First-principles data

Within DFT-r2SCAN, TiMnIrSi in F-43m is found to have a volume of 12.7 Å³/atom.
tetragonal Ni$_3$Pt$_4$Sb in I4/mmm was studied in DFT-r2SCAN, where its field gradient Vzz (Sb) equals -1.36 ×10²¹ V/m², its field gradient's asymmetry (Sb) equals 0.00, its quadrupole coupling size (Sb) equals 17.8 MHz and its highest NQR line (Sb) equals 5.34 MHz.